Simulation summary

compound; space group; case; method; remark; result
the transition state of the gas-phase reaction Hf(CH3O)3Cp + Si(OH)2(OSiH3)2 → Hf(OSi(OH)(OSiH3)2)(CH3O)3 + CpH; -; "singlet path; second reactant: a molecular model of a geminal silanol; surface modeled: silica"; ωB97X-D3(BJ); -; "Hf-C distance (breaking bond) 2.59 Å; Hf-C Mayer bond order (breaking bond) 0.62; H-O distance (breaking bond) 1.26 Å; H-O Mayer bond order (breaking bond) 0.35; Hf-O distance (forming bond) 2.11 Å; Hf-O Mayer bond order (forming bond) 0.59"
TiN(100) (bare) vs. a-Si₃N₄ (NH₂: 4.3 nm⁻², NH: 4.3 nm⁻²); -; "initial uptake of tricarbonyl(2,3-dimethylbutadiene)ruthenium after the inhibitor acetylacetone (enol) (100 Pa; a layer with a one-molecule gap in each cell wherever it stays), gas-phase precursor at a pressure of 10 Pa"; transition-state theory on optB88-vdW//r2SCAN+rVV10 (no better than guessing on published processes); "r2SCAN+rVV10 missed its lab check on sticking probabilities; first steps on ideal surfaces, not a film's selectivity; one patch of a glass that a learned potential made; the limits are for a further step that takes 1 s or no time; the slab has a lower form; this approach missed its lab check on selectivity; uptake on TiN(100) may be too low"; "lower limit of log10 of the uptake rate on TiN(100) over that on Si3N4 (150 °C) -0.4; lower limit of log10 of the uptake rate on TiN(100) over that on Si3N4 (250 °C) -3.3; lower limit of log10 of the uptake rate on TiN(100) over that on Si3N4 (350 °C) -5.4; upper limit of log10 of the uptake rate on TiN(100) over that on Si3N4 (150 °C) 1.1; upper limit of log10 of the uptake rate on TiN(100) over that on Si3N4 (250 °C) 0.4; upper limit of log10 of the uptake rate on TiN(100) over that on Si3N4 (350 °C) 0.0"
Σ11(113)[11̄0] symmetric tilt boundary of an fcc Ir bicrystal; -; -; PBEsol + Landauer transport; the same calculation in r2SCAN missed its lab check; "specific resistance 0.281 fΩ m²; mean electron reflection probability 36.6 %; Landauer conductance per area 1.301 ×10¹⁵ S/m²"
Σ33 (714)[11-2] symmetric tilt grain boundary in bcc W; -; -; DFT-r2SCAN; -; shortest W-W distance 2.46 Å
SiOCH, modeled as methylated amorphous SiO₂ with 2.8 Si-CH₃ and 1.4 OH per nm²; -; reaction O-H* + CoCp2 → O-Co(C5H5)* + CpH (CoCp2 = bis(cyclopentadienyl)cobalt), 1.45 nm² supercell; r2SCAN+rVV10; "its electronic state is in doubt; one patch of a glass that a learned potential made; the slab may have a lower form"; length of the new Co-O bond in the product 1.80 Å
tetragonal ZrO₂:In,Ta (P42/nmc, 3.12% In and 3.12% Ta relative to all cations); -; zero external stress, random alloy modelled by one Zr₃₀InTaO₆₄ SQS; DFT-r2SCAN; not checked against measurements; "shortest edge of the pseudocubic cell 5.091 Å; middle edge of the pseudocubic cell 5.092 Å; longest edge of the pseudocubic cell 5.237 Å"
amorphous ternary oxide containing indium and gallium in a mole ratio of 2 to 1; -; "O atom (neighbours Ga at 1.88 Å (which has 5 O), In at 2.05 Å (6 O), In at 2.18 Å (6 O); 2.75 Å from the defect) at interstitial H (charge -1; as H on metal; nearest metals Ga at 1.5 Å, Ga at 2.6 Å, Ga at 2.9 Å, In at 2.9 Å and In at 3.3 Å)"; DFT-r2SCAN; "not checked against measurements; a learned potential made the glass; usually not the lowest form at this charge; includes a lasting rearrangement of the glass; without the cell's charged background, about 0.2 eV higher per unit of positive charge; with the core hole its sign may differ"; "initial-state O 1s binding-energy shift (relative to its element's mean in the defect-free film) -0.85 eV; initial-state O 1s binding-energy shift (relative to the same atom without the defect) -0.66 eV"
4H-silicon carbide; P6₃mc; complex formed by Sc on the Si site and a C self-interstitial (Sc_Si–Cᵢ), 4H structure, net charge +1, Cs-symmetric geometry; PBEsol at r2SCAN's lattice; -; bond length C-C (at the defect) 1.281 Å
interstitial molecular O₂ in amorphous indium zinc oxide (In:Zn = 1:3); -; site beside a cavity, triplet O₂ when q = 0, metal-bonded through only one O, O–Zn bond length 2.27 Å; HSE06 (relaxed in HSE06); "a learned potential made the glass; not checked against measurements, and a related check on crystals missed; one site in one model"; transition level below conduction band (0/-1) 0.92 eV
titanium; P6₃/mmc; Co diffusion by exchange with a vacancy, on the Ti sublattice, in a pair with one Ti vacancy; optB86b-vdW on r2SCAN geometries; not checked against measurements; solute-vacancy binding energy (positive if they attract) 0.17 eV
SiCl₂/Ru(0001) adsorption system; -; -; RPBE//rev-vdW-DF2; the same calculation in rev-vdW-DF2 missed its lab check; "adsorption energy (negative if bound) -2.49 eV; formation energy (against HCl(g), SiH4(g) and H2(g)) -2.58 eV"
Ge(111):H, one H on each top Ge atom, after substituting I for 7.2 H per nm²; -; 1.25 nm² surface cell; r2SCAN+rVV10; -; number of broken back bonds in the cell 0.0
tetragonal (P42/nmc) Hf0.5Zr0.5O2; -; clamped to the polar phase's (011) plane at -1% biaxial strain, in its own lowest orientation, one quasi-random Hf16Zr16O64 cell; r2SCAN+rVV10; not checked against measurements; mean optical permittivity 4.93
Al-doped polar orthorhombic HfO₂ (Pca2₁) with Al on 12.5% of cation sites and charge-compensating vacancies on 3.12% of O sites; -; zero external stress, random alloy modelled by one Hf₂₈Al₄O₆₂ SQS; DFT-r2SCAN; "not checked against measurements; a more distorted form of the stress-free polar phase is lower; uncertain, as one strain is very soft"; "Hill bulk modulus 162 GPa; Hill shear modulus 75 GPa"
amorphous In-Ga-Zn-O (In:Ga:Zn = 1:1:4); -; "O atom (bonded to 1 Ga and 2 Zn; to 1 In, 1 Ga and 2 Zn without the defect; 2.67 Å from the defect) at an O vacancy (charge +2; the missing O was bonded to 1 In, 1 Ga and 1 Zn; nearest metals In at 2.2 Å, Zn at 2.3 Å, Ga at 2.8 Å, Zn at 3.1 Å and Zn at 3.4 Å)"; DFT-r2SCAN; "such values missed their lab check; a learned potential made the glass"; "quadrupole coupling C_Q of ¹⁷O 4.45 MHz; field-gradient asymmetry η 0.49"
Pb3 Sn1 Zr5; P6₃/mcm; after r2SCAN structural relaxation; DFT-PBEsol; -; mean Fermi velocity 3.65 ×10⁵ m/s